Computed values

Th₃Si₂ (P4/mbm, no. 127)
functional: revPBE
net moment: 0.0 μB per atom

mullite-type BiMn₂O₅
functional: MS2
remark: in its own antiferromagnetic order
net moment: 0.0 μB per atom